DFT results

We ran PBE0 on FeH$_6$Mg$_2$ (space group Fm$\bar{3}$m, no. 225) (+6.75% shear deformation between [110] and [001]) and found that its computed smallest direct gap is 4.624 eV.
When TiNbGaC (space group Pm) is calculated with PBEsol, the formation energy is -0.7 eV per atom.
When LuIn2BiTe4 (space group P2/m) is calculated with rSCAN (remark: doubtful: it includes the strain energy of another functional's geometry), the formation energy is -0.7 eV per atom.
We ran r2SCAN on Mg$_2$Si$_3$ (space group Pnnm, no. 58) and found that its formation energy is 0.3 eV per atom.
We ran rev-vdW-DF2 on C$_{19}$Cr$_2$Fe$_3$O$_{19}$Sb$_2$ (space group P$\bar{1}$, no. 2) (remark: doubtful) and found that its hole mass (harmonic mean over directions) is 4.032 m_e.
We ran PET-OMat-S (machine-learned potential) on CoRu$_3$W (space group Cm, no. 8) and found that its bulk modulus is 267 GPa.
We ran PET-OMAD-S (machine-learned potential) on AlRh$_5$Zn$_4$ (space group P4/mmm, no. 123) and found that its volume is 13 Å³ per atom.
When AlB$_3$NP$_3$ (space group Pm, no. 6) is calculated with LDA (remark: doubtful: it includes the strain energy of another functional's geometry), the formation energy is -0.2 eV per atom.